DFT results

gas-phase reaction SbCl2(NH2) → SbCl2 + NH2
functional: ωB97M-V//PBE0-D3(BJ)
remark: not checked against measurements
bond-breaking enthalpy at 298 K: 281.8 kJ/mol
ΔG (298 K, 1 bar): 237 kJ/mol
ΔG (500 K, 1 bar): 207 kJ/mol
ΔG (700 K, 1 bar): 177 kJ/mol

β-Si3N4 (P63/m), O atom occupying a N lattice site (ON), charge -2, spin 1/2, on the N site with 3 Si at a mean 1.74 Å, about C1 symmetry, nucleus: Si with 1 O at 1.65 Å and 3 N at 1.75 to 1.82 Å, with the most spin
functional: HSE06
remark: this charge is never the stable one; the isotropic part lacks core polarization
A_iso(²⁹Si): -268 MHz
anisotropic part b of the silicon-29 hyperfine interaction (where A∥ = a + 2b): -25.6 MHz

amorphous SiO2 surface with an OH density of 4.1 nm⁻², reaction O-[C4H12NSi]* + MoCp2H2 → O-MoH(C5H5)2* + [C4H12NSi]H (MoCp2H2 = bis(cyclopentadienyl)dihydridomolybdenum) at a full inhibitor layer of bis(dimethylamino)dimethylsilane (bound by SiMe2(NMe2)2 + H* → SiC4H12N* + C2H7N; 2.1 per nm²), supercell area 1.45 nm², p_gas = 10 Pa
functional: transition-state theory on HSE06-D3(BJ)//r2SCAN+rVV10
remark: not checked against measurements; from a constrained structure, not a true saddle; one patch of a glass that a learned potential made; the slab has a lower form; with estimated vibrations
log10 of the site-normalized net reaction rate in s⁻¹ at 150 °C, with competing channels neglected: -40.0
log10 of the site-normalized net reaction rate in s⁻¹ at 250 °C, with competing channels neglected: -32.4
log10 of the site-normalized net reaction rate in s⁻¹ at 350 °C, with competing channels neglected: -27.3

3C-SiC (F-43m), C-site vacancy paired with an O atom occupying a C lattice site (VC–OC), 3C polytype, charge +1, spin 1/2, about Cs symmetry, nucleus: C with 4 Si at 1.87 to 1.90 Å, 1.87 Å from the atom with the most spin, mean of 2 alike
functional: r2SCAN on HSE06 geometries
remark: in a test radical the isotropic part was over 25% off the all-electron value
isotropic ¹³C hyperfine coupling constant: 30.8 MHz
anisotropic ¹³C HFC A_aniso (A∥ = A_iso + 2A_aniso): 5.89 MHz

gaseous BrO2⁻, singlet, anion of: bromine dioxide
functional: ωB97X-D3(BJ)
harm. freq. (mode 1/3, ascending): 306 1/cm
harm. freq. (mode 2/3, ascending): 763 1/cm
harm. freq. (mode 3/3, ascending): 782 1/cm

tetragonal intermetallic TiAl3 (I4/mmm), vacancy-assisted Ta migration, replacing aluminum, with an aluminum-site vacancy as its partner
functional: RPBE on r2SCAN geometries
remark: not checked against measurements; a lower, disordered structure isn't counted; the host rearranges differently round the pair and the lone vacancy
solute–vacancy binding energy (positive = attractive): 0.30 eV

hydroxylated wurtzite ZnO(10-10) slab bearing 3.0 terminal OH groups, 3.0 bridging OH groups and 3.0 H2O molecules per square nanometer, band of the wag of OH2 bonded to Zn (mixed with the rock of OH2 bonded to Zn; 4 modes per cell), 1.3 nm² surface cell
functional: PBEsol
remark: not checked against measurements; rough, from few k-points
infrared intensity per cell, sum of the two in-plane polarizations: 260 km/mol

orthorhombic iridium silicide (IrSi) (Pnma), Ir_Si-V_Si pair
functional: RPBE
remark: the same calculation in r2SCAN missed its lab check on diffusion in compounds; the perfect crystal would probably distort at 0 K; a lower path may exist; the crystal distorts easily, so it may depend on the cell; may not be converged with the cell's size
total activation enthalpy of diffusion along [100], ΔHf + ΔHm, at stoichiometry and 300 °C: 4.51 eV
activation energy for diffusion along c (formation + migration), stoichiometric crystal at 300 °C: 4.51 eV

a-InGaZnO4 (cooling rate 3 K/ps), O atom (bonded to 1 In, 1 Ga and 1 Zn; 3.84 Å from the defect) at an O vacancy holding two H (charge +2; as one H on metal and a hydroxyl; the missing O was bonded to 1 In, 1 Ga and 1 Zn; nearest metals In at 2.0 Å, Ga at 2.0 Å, Zn at 2.5 Å, Zn at 2.9 Å and Ga at 2.9 Å)
functional: r2SCAN
remark: such values missed their lab check; a learned potential made the glass
electric quadrupole coupling constant C_Q of the O-17 nucleus: 4.01 MHz
electric-field-gradient (EFG) asymmetry η: 0.10

the gas-phase reaction TaMe5 + NH3 → TaMe4(NH2) + CH4
functional: ωB97M-V//PBE0-D3(BJ)
remark: not checked against measurements; the barrier from the reactants' complex may be much higher
one-step barrier height in enthalpy at 298 K with respect to the free reactants: 35.2 kJ/mol
one-step Gibbs activation energy at 298 K and 1 bar with respect to the free reactants: 84 kJ/mol
one-step Gibbs activation energy at 500 K and 1 bar with respect to the free reactants: 115 kJ/mol
one-step Gibbs activation energy at 700 K and 1 bar with respect to the free reactants: 145 kJ/mol

gas-phase dissociative ionization e⁻ + BCl2(NHMe) → BCl2⁺ + NHMe + 2 e⁻
functional: r2SCAN-D4//ωB97X-D3(BJ)
remark: not checked against measurements
thermochemical threshold at 0 K: 12.71 eV

boron-doped zinc blende AlN, 20.8 at.% on the cation sublattice, unstressed, disorder represented by a single Al38B10N48 quasirandom cell
functional: r2SCAN
remark: not checked against measurements
energy above the wurtzite phase: 50.2 meV per formula unit

perovskite-phase SrTiO3, monoclinic Cc film, (111) orientation, biaxial strain of +0.5%
functional: r2SCAN+rVV10
remark: not checked against measurements; its symmetry isn't settled
VBM O fraction: 0.98
normalized projection of the CBM onto Ti atoms: 0.92
normalized projection of the CBM onto O atoms: 0.05

one silver atom on a free-standing graphene sheet with a single carbon vacancy
functional: RPBE on r2SCAN+rVV10 geometries
remark: not checked against measurements
energy barrier for passing through the monolayer from the landing site: 3.18 eV
trans-sheet penetration energy barrier measured from the deepest adsorption or binding site: 3.04 eV

single adatom of W on the Pt(111) substrate capped with one pseudomorphic Ag layer
functional: transition-state theory on PBEsol
remark: not checked against measurements; the added element's arrangement is assumed; only a scale, as the barrier is under 3 kT
single-path hopping rate in the most favourable direction at 25 °C: 1.4e+11 s⁻¹
single-path hopping rate in the most favourable direction at 100 °C: 2.2e+11 s⁻¹
single-path hopping rate in the most favourable direction at 250 °C: 3.6e+11 s⁻¹
single-path hopping rate in the most favourable direction at 400 °C: 4.7e+11 s⁻¹

isolated Mo atom on substrate-free 1H-MoTe2 single layer with a through-thickness Te divacancy, one Te atom missing from each face at the same lateral site, adatom at its adsorption site, supercell with 61 sheet atoms
functional: r2SCAN+rVV10
highest occupied level relative to vacuum on the atom side: -4.74 eV
energy of the lowest unoccupied state referenced to the atom-side vacuum level: -4.09 eV